Computed values

| Crystal | System | Functional | Remark | Mean Co-H bond length between added atoms and the substrate [Å] | Mean Si-H bond length between added atoms and the substrate [Å] |
|---|---|---|---|---|---|
| (110) surface of fluorite CoSi$_2$ with one H adatom per cell | 120 Å² surface cell | r2SCAN | the bare face reconstructs in this cell | 1.63 | 1.66 |